Computed values

| Crystal | Symmetry | Case | Functional | Result |
|---|---|---|---|---|
| SrLa3Mn2Ta2O12 | P1 | - | DFT (r2SCAN) | density 7.32 g/cm³; energy above competing phases 56 meV/atom; cohesive energy 6.66 eV/atom |
| ordered CsTe₀.₅Se₁.₅ | P3̄, no. 147 | - | r2SCAN+rVV10 | density 3.94 g/cm³; energy above competing phases 70 meV/atom; cohesive energy 2.85 eV/atom |
| Ag1 Al7 F24 | P1̄, no. 2 | no spin | r2SCAN0 | density 3.62 g/cm³ |
| Ba3Fe2O8 | C2/m | - | r2SCAN+U | density 5.33 g/cm³; energy above competing phases 106 meV/atom |
| NaCa3CoO6 | C2 | - | DFT (r2SCAN) | density 3.35 g/cm³; energy above competing phases 238 meV/atom; cohesive energy 4.75 eV/atom |
| La1 O1 Sr1 | C2/m, no. 12 | - | r2SCAN+rVV10 | density 3.59 g/cm³; energy above competing phases 55 meV/atom; cohesive energy 5.04 eV/atom; states at Fermi level 0.44 per eV per atom |
| Ag1 Br2 Cl1 Ga1 H2 Si3 | P1̄, no. 2 | - | DFT (r2SCAN) | density 3.44 g/cm³; energy above competing phases 62 meV/atom; cohesive energy 3.21 eV/atom |
| Al19 B42 Hf1 Zr1 | Pm, no. 6 | - | DFT (r2SCAN) | density 3.76 g/cm³; energy above competing phases 47 meV/atom; cohesive energy 5.51 eV/atom; states at Fermi level 0.14 per eV per atom |
| In1 Ir1 P4 Si3 | P1, no. 1 | - | DFT (r2SCAN) | density 5.28 g/cm³; energy above competing phases 100 meV/atom; cohesive energy 4.52 eV/atom |
| Cu2 Sb2 Sn1 | P6₃/mmc, no. 194 | - | DFT (r2SCAN) | density 7.59 g/cm³; cohesive energy 3.10 eV/atom; states at Fermi level 0.397 per eV per atom |
| RbLaSiO4 | Pnma | - | DFT (r2SCAN) | density 5.21 g/cm³; energy above competing phases 9 meV/atom; cohesive energy 6.10 eV/atom |
| As3 Se3 Te1 W2 | P312, no. 149 | - | r2SCAN+rVV10 | density 7.22 g/cm³; energy above competing phases 66 meV/atom; cohesive energy 4.32 eV/atom |